Simulation summary

We ran optB88-vdW//rev-vdW-DF2 on the reaction Mo(CH2CHCH2)(Cp)* → Mo(CH2CHCH2)* + (Cp)* on Mo(321) (remark: the same calculation in rev-vdW-DF2 missed its lab check; the barrier may be too low, as DFT didn't follow the whole path; the barrier may be far too high, as the path may not begin at the reactant's lowest pose) and found that its activation barrier from the adsorbed reactant is 0.78 eV.

When the reaction CCCC* → 2 C2* on Al-terminated Al3Ti(110) is calculated with rev-vdW-DF2 (remark: this method missed its lab check), the activation barrier from the adsorbed reactant is 0.86 eV.